{"compound": "HgInGaS₄", "space_group": "I-4", "method": "r2SCAN+rVV10, from the elastic constants", "longitudinal sound speed of a polycrystal [km/s]": 3.55, "shear sound speed of a polycrystal [km/s]": 1.87, "Debye temperature from the elastic constants [K]": 212}
{"compound": "tetragonal BaWO₄", "method": "r2SCAN, from the elastic constants", "longitudinal sound speed of a polycrystal [km/s]": 3.94, "shear sound speed of a polycrystal [km/s]": 2.04, "Debye temperature from the elastic constants [K]": 263}
{"compound": "CrAl15Sb12As4", "space_group": "R3m", "method": "r2SCAN+rVV10, from the elastic constants", "longitudinal sound speed of a polycrystal [km/s]": 4.79, "shear sound speed of a polycrystal [km/s]": 2.54, "Debye temperature from the elastic constants [K]": 277}
{"compound": "pseudowollastonite-type BaGeO₃", "method": "r2SCAN, from the elastic constants", "longitudinal sound speed of a polycrystal [km/s]": 4.69, "shear sound speed of a polycrystal [km/s]": 2.53, "Debye temperature from the elastic constants [K]": 317}
{"compound": "Zr₃Ge", "space_group": "P4₂/n", "method": "r2SCAN, from the elastic constants", "longitudinal sound speed of a polycrystal [km/s]": 5.30, "shear sound speed of a polycrystal [km/s]": 2.89, "Debye temperature from the elastic constants [K]": 347}
{"compound": "Cu₄₈AlSn₁₅", "space_group": "Fmm2", "method": "r2SCAN, from the elastic constants", "longitudinal sound speed of a polycrystal [km/s]": 4.55, "shear sound speed of a polycrystal [km/s]": 2.28, "Debye temperature from the elastic constants [K]": 315}
{"compound": "Sc₃Rh₃SiP₂", "space_group": "P-62m", "method": "r2SCAN, from the elastic constants", "longitudinal sound speed of a polycrystal [km/s]": 6.59, "shear sound speed of a polycrystal [km/s]": 3.53, "Debye temperature from the elastic constants [K]": 473}
{"compound": "Sc₄Al₂O", "space_group": "I4/mmm", "method": "r2SCAN+rVV10, from the elastic constants", "longitudinal sound speed of a polycrystal [km/s]": 6.65, "shear sound speed of a polycrystal [km/s]": 3.49, "Debye temperature from the elastic constants [K]": 409}